DFT results

Compound  Theory  Remark  Result
Al(EtCp)(CH3)2 adsorbed on Al/Ir-terminated IrAl(110)  rev-vdW-DF2  -  shortest Al–Ir bond length between adsorbate and surface 2.48 Å; shortest adsorbate-surface Al-Al bond length 2.59 Å; shortest C–Ir bond length between adsorbate and surface 2.21 Å; shortest C–Al bond length between adsorbate and surface 2.29 Å; longest Al–C bond in the adsorbed species 2.38 Å; length of the longest C-C bond within the adsorbed species 1.53 Å
Ir(111) with adsorbed AlH(N(CH3)3)  rev-vdW-DF2  a bond is so stretched that an adsorbate may be little more than its pieces  shortest Al–Ir bond length between adsorbate and surface 2.39 Å; shortest H–Ir bond length between adsorbate and surface 1.64 Å; Al–N bond distance in the adsorbate 1.99 Å; C–N bond distance in the adsorbate 1.49 Å